Calculated properties

Q: What does r2SCAN on HSE06 geometries give for Be on Si's site next to S on C's site in 4H-SiC (P63mc) (4H polytype, charge +1, spin 1/2, on the hexagonal site of Si and the quasi-cubic site of C, about C1 symmetry, nucleus: Si with 4 C at 1.87 to 1.89 Å, 1.87 Å from the atom with the most spin, the lower in isotropic coupling's size of 2 such) (remark: the isotropic part lacks core polarization)?
A: The A_iso(²⁹Si) is 21.1 MHz and the ²⁹Si dipolar hyperfine coupling T (A∥ = a_iso + 2T) is 0.53 MHz.

Task: estimate the r2SCAN on HSE06 geometries result for Ga on Si's site next to Te on Si's site in diamond cubic Si (Fd-3m) (charge 0, spin 1/2, about C3v symmetry, nucleus: Si with 4 Si at 2.35 to 2.36 Å, 5.77 Å from the atom with the most spin, mean of 6 alike) (remark: the cell is far too small for this state; sensitive to the k-mesh; the isotropic part lacks core polarization).
Answer: A_iso(²⁹Si) -20.6 MHz and ²⁹Si dipolar hyperfine coupling T (A∥ = a_iso + 2T) -0.35 MHz